First-principles data

PBEsol+DMFT predicts that substitutional vanadium on the Ti site in TiMnSc2O6 (R3) (site fraction 1/4) has a largest long-lived d-shell local moment in the paramagnetic state of 4.785 μ_B and a maximum instantaneous local moment of a d shell of 4.808 μ_B.

PBEsol+DMFT gives ZnVHf2 (P4/mmm) a largest long-lived d-shell local moment in the paramagnetic state of 1.407 μ_B and a maximum instantaneous local moment of a d shell of 2.274 μ_B.

PBEsol+DMFT predicts that the NiLa2S(001) surface (Cmcm) (thickness t = 6.2 Å) has a largest long-lived d-shell local moment in the paramagnetic state of 0.050 μ_B and a maximum instantaneous local moment of a d shell of 1.040 μ_B.

PBEsol+DMFT gives the InRuSc(10-10) surface (P-62m) (thickness t = 4.4 Å) a largest long-lived d-shell local moment in the paramagnetic state of 0.087 μ_B, a maximum instantaneous local moment of a d shell of 1.467 μ_B and a quasiparticle mass renormalisation of 1.088.

PBEsol+DMFT gives a neutral S vacancy defect (Va_S) (4-fold site) in V4PS8 (F-43m) (supercell of 26 atoms) a largest long-lived d-shell local moment in the paramagnetic state of 0.677 μ_B and a maximum instantaneous local moment of a d shell of 1.908 μ_B.

PBEsol+DMFT predicts that Fe2BaF8 (C2) has a largest long-lived d-shell local moment in the paramagnetic state of 4.803 μ_B and a maximum instantaneous local moment of a d shell of 4.821 μ_B.

PBEsol+DMFT predicts that a neutral Ga vacancy defect (Vac_Ga) in GaPtIrMn (I-4m2) (supercell of 32 atoms) has a largest long-lived d-shell local moment in the paramagnetic state of 3.773 μ_B and a maximum instantaneous local moment of a d shell of 3.907 μ_B.

PBEsol+DMFT predicts that substitutional Mn on the Cr site (Mn_Cr) in IrCrTi2 (P4/mmm) (25% Mn-doped) has a largest long-lived d-shell local moment in the paramagnetic state of 0.569 μ_B and a maximum instantaneous local moment of a d shell of 2.051 μ_B.